Computed values

r2SCAN ΔSCF gives a Zn atom (neighbours O at 1.94, 2.00 and 2.00 Å; H at 1.61 Å; nearest metal Ga at 2.81 Å; 1.61 Å from the defect) at an O vacancy holding one H (charge -1; as H on metal; the missing O was bonded to 1 In, 1 Ga and 1 Zn; nearest metals In at 1.6 Å, Ga at 1.7 Å, Zn at 2.5 Å, Zn at 2.7 Å and Ga at 3.7 Å) in amorphous InGaZnO4 (a-InGaZnO4) (remark: not checked against measurements; a learned potential made the glass; metals trap two of the electrons, and in HSE06 such forms are almost never as stable as charge +1; without the cell's charged background, about 0.2 eV higher per unit of positive charge) a Zn 2p XPS binding energy shift vs. the mean over Zn atoms in the defect-free film of 0.26 eV.